Simulation summary

formula	space group	theory	remark	mixing energy relative to Fe3Ge and Co3Ge in the Pm-3m structure [meV/atom]
FeCo2Ge	P4/mmm	MACE-MPA-0 (machine-learned potential)	doubtful: the cell and its end members may not have kept one structure	-57.86